Computed values

crystal  symmetry  case  functional  remark  result
OH/H-terminated Si(100)-(2×1) (one of each per dimer, all OH on the same side of the dimer row)  -  Ge atom (in Cl3Ge; bonded to 3 Cl, and to Si of the surface) of reacted GeCl4 (split into Cl3Ge (on Si) and Cl (on Si)), coverage 0.85 per nm²  PBEsol ΔSCF on r2SCAN+rVV10 geometries  its lab check passed, but had no case like this; the surface is metastable, as it has a lower form; includes a rearrangement of the slab; a 3p hole stands in for the 3d one; other products may be lower  core-level Ge 3d5/2 binding energy (from the vacuum level of the adsorbate-free surface, calibrated to one measured line) 35.86 eV
non-crystalline In–Ga–Zn oxide with [In]:[Ga]:[Zn] = 1:4:1  -  O atom (neighbours Ga at 1.86 Å (which has 4 O), Ga at 1.90 Å (4 O), Ga at 2.03 Å (5 O); 2.52 Å from the defect) at an O vacancy (charge +2; the missing O was bonded to 1 In and 2 Ga; nearest metals Ga at 2.6 Å, In at 2.6 Å, Ga at 2.8 Å, Ga at 3.0 Å and Ga at 3.2 Å)  r2SCAN  not checked against measurements; a learned potential made the glass; without the cell's charged background, about 0.2 eV higher per unit of positive charge; with the core hole its sign may differ  initial-state O 1s binding-energy shift (relative to its element's mean in the defect-free film) 0.47 eV; initial-state O 1s binding-energy shift (relative to the same atom without the defect) 1.29 eV
gas-phase dissociative electron attachment e⁻ + PH(NEt2)2 → P(NEt2)2⁻ + H  -  -  ωB97M-V//ωB97X-D3(BJ)  not checked against measurements  thermochemical threshold energy at 0 K 2.61 eV
product complex of the gas-phase protolysis Ir(acac)(CO)2 + HBr → IrBr(CO)2 + Hacac  -  singlet; Hacac: acetylacetone (enol), acac: acetylacetonate  PW6B95-D3(BJ)//ωB97X-D3(BJ)  not checked against measurements  enthalpy at 298 K relative to the separated reactants -56.7 kJ/mol
Zr(NMe2)4 adsorbed on GaN(0001), with OH on three in four of the top Ga atoms and H2O on the rest  -  coverage 0.95 per nm², intact  rev-vdW-DF2//r2SCAN+rVV10  not checked against measurements; the slab has an unscreened polarization field; the surface is metastable, as it has a lower form; at best metastable, as a reacted form is lower in r2SCAN+rVV10  adsorption energy (negative if bound) -0.98 eV
non-crystalline In–Ga–Zn oxide with [In]:[Ga]:[Zn] = 3:1:2  -  In atom (bonded to 6 O; 2.63 Å from the defect) at interstitial H (charge -1; as a hydroxyl; nearest metals Ga at 2.3 Å, Zn at 2.5 Å, In at 2.6 Å, In at 2.8 Å and Zn at 2.8 Å)  HSE06 on r2SCAN geometries  such values missed their lab check, which had only other elements; a learned potential made the glass; it may ionize in a larger cell; metals trap two of the electrons, and in HSE06 such forms are almost never as stable as charge +1  quadrupole coupling C_Q of ¹¹⁵In -155 MHz
OOH on acac-precovered Ir(111) (3.1 acac/nm²)  -  1.61 nm² cell, acac: acetylacetonate  rev-vdW-DF2  the layer rearranges into a lower form than its reference; an adsorbed state may be short-lived; the layer has a lower arrangement that the search missed; the search may have missed a lower arrangement of the layer  net Bader charge on the adsorbate -0.54 e; work function change on adsorption 0.00 eV; highest harmonic wavenumber of the adsorbate 3222 cm-1
3C-gallium monophosphide  -  point defect Hf$_{Ga}$, charge 0, spin 1/2, about D2 symmetry, nucleus: Ga with 4 P at 2.35 to 2.36 Å, 7.74 Å from the atom with the most spin, mean of 4 alike  r2SCAN on HSE06 geometries  the isotropic part lacks core polarization; in a test radical the isotropic part was over 25% off the all-electron value  isotropic ⁶⁹Ga hyperfine coupling a 12.2 MHz; axial ⁶⁹Ga hyperfine coupling b (A∥ = a + 2b) 0.47 MHz
monoclinic zirconium(IV) oxide  P2$_1$/c, monoclinic  Al$_{Zr}$-Ge$_{Zr}$ associate, charge -3, atom: Ge with 3 O at 1.97 to 2.02 Å, part of the defect  PBEsol ΔSCF on r2SCAN geometries  such values missed their lab check  core-level Ge 2p binding-energy shift (relative to Ge on Zr's site at charge 0) -1.96 eV
regular Ge-Ge bond with 2 added F atoms near the nitrided GeO$_2$/Ge(001) interface  -  1.1 Å into the Ge from interface 2  HSE06  one site in one model; not checked against measurements  binding energy (positive if bound) relative to 2 separate atoms of interstitial F 7.0 Å into the Ge (Fermi level at the VBM of Ge) 1.73 eV; binding energy (positive if bound) relative to 2 separate atoms of interstitial F 7.0 Å into the Ge (Fermi level at mid-gap of Ge) 1.74 eV; binding energy (positive if bound) relative to 2 separate atoms of interstitial F 7.0 Å into the Ge (Fermi level at the CBM of Ge) 1.07 eV
Si0.5Ge0.5(100)-(2×1), with one H on each dimer atom  -  etch step (*Ge)(*Si)(*SiH)GeH + H(g) → (*Ge)(*Si)GeH2 + *SiH• (H• breaking the Ge-Si dimer bond, from the Ge side), at a site with one Ge that starts bonded to H at 1.54, Si at 2.40, Si at 2.46 and Ge at 2.44 Å, whose 2.46 Å bond breaks, 1.22 nm² cell  RPBE//r2SCAN+rVV10  not checked against measurements; one random arrangement of the alloy  reaction energy (from the separated reactants to the product) -1.02 eV
interstitial H near the orthorhombic Hf$_{0.5}$Zr$_{0.5}$O$_2$(100)/amorphous Al$_2$O$_3$ interface  -  1.4 Å into the amorphous Al2O3 from interface 1, bonded to 1 O at charge +1, bonded to 1 Hf + 1 Zr at charge -1  HSE06  one site in one model; a metastable level; the H stays a proton, with its electrons on the stack's own atoms; its depth differs with its charge; this method missed its lab check; includes rebonding  vertical level above valence band of orthorhombic Hf0.5Zr0.5O2 (charge -1 to 0) 0.61 eV; relaxation energy after the vertical transition (charge -1 to 0) 2.74 eV; mass-weighted displacement ΔQ between the charge states (0/-1) 9.3 amu^½ Å
clean rutile SnO$_2$(110)  -  ordered monolayer of the sulfonic acid C8H18O3S (R-SO3H → RSO3* + H*, R = octyl, H* on a surface anion)  optB88-vdW on rev-vdW-DF2 geometries  not checked against measurements; sensitive to the slab's thickness; a small difference, which magnifies errors; at one density or more, not every molecule is bonded to the surface  reaction energy per added molecule (on going from 3.11 to 4.66 per nm², negative if favourable) -2.0 eV
Zr$_3$Al  Pm-3m, cubic  antisite mixing between the sublattices, long-range order parameter 0.74, where 1 is ordered and 0 random, atoms at rest, averaged over directions  PBEsol + Kubo-Greenwood  not checked against measurements  residual resistivity 115 μΩ cm
alpha-Al2O3  R-3c  Hf on Al's site next to N on O's site, charge -1, spin 1/2, about C1 symmetry, nucleus: Al with 6 O at 1.85 to 2.00 Å, 3.46 Å from the atom with the most spin  PBEsol on HSE06 geometries  the isotropic part lacks core polarization  isotropic ²⁷Al hyperfine coupling a 5.07 MHz; axial ²⁷Al hyperfine coupling b (A∥ = a + 2b) 1.20 MHz
interstitial H in amorphous In-Mg oxide (In:Mg = 5:1)  -  charge -1, with H bonded to In at 1.75 Å, Mg at 2.42 Å, and 2.51 Å from the nearest O  r2SCAN  a learned potential made the glass; this method's wavenumbers just missed their lab check  highest harmonic wavenumber of H 1678 cm-1; Bader charge of H -0.44 e